SrPdAu$_4$ in P-6m2
functional: PET-OMat-S (machine-learned potential)
G$_{Hill}$: 31.72 GPa
Hill-averaged Young's modulus: 85.59 GPa
elastic tensor component C$_{11}$: 129.3 GPa
elastic tensor component C$_{12}$: 68.25 GPa
elastic tensor component C$_{13}$: 74.05 GPa
elastic tensor component C$_{33}$: 167.7 GPa

Lu$_3$InS in Pm-3m
functional: DFT (PBEsol)
V/N: 24.2 A^3/atom

rhombohedral graphite (C), at 3 GPa
functional: rev-vdW-DF2
frequency of the lowest Γ-point optical mode (negative values denote imaginary frequencies): 846.0 1/cm

CuAu-type CuInS$_2$
functional: SevenNet-l3i5+D3(BJ) (machine-learned potential)
frequency of the lowest Γ-point optical mode (negative values denote imaginary frequencies): 57.70 1/cm

CsCl-type FeSi, +3% (001) biaxial strain, out-of-plane dimension fixed
functional: DFT (r2SCAN)
frequency of the lowest Γ-point optical mode (negative values denote imaginary frequencies): 286.4 1/cm

LaPtAsO in P4/nmm
functional: r2SCAN+rVV10
V/N: 18.5 A^3/atom

BN in F-43m, [001] axis strained uniaxially by -2.4%
functional: DFT (r2SCAN)
frequency of the lowest Γ-point optical mode (negative values denote imaginary frequencies): 1053 1/cm
average lattice thermal conductivity at 300 K: 903.0 W m⁻¹ K⁻¹
lattice thermal conductivity κ$_⊥$ (normal to c) at 300 K: 911.0 W m⁻¹ K⁻¹
lattice contribution to the c-axis thermal conductivity at 300 K: 886.9 W m⁻¹ K⁻¹
average κ$_L$ at 300 K (isotopically pure): 2017 W m⁻¹ K⁻¹
expt.: unstrained BN (cubic, F-43m): thermal conductivity = 6 W/(cm K) (300 K); unstrained BN (zinc blende, F-43m): thermal conductivity = 7.4 W/(cm K), or 740 W/(m K) (300 K, highest experimentally achieved)

Ba$_2$GaTaO$_6$ in Fm-3m
functional: DFT (PBEsol)
remark: without LO-TO splitting
highest-frequency Γ mode without LO–TO splitting: 787 1/cm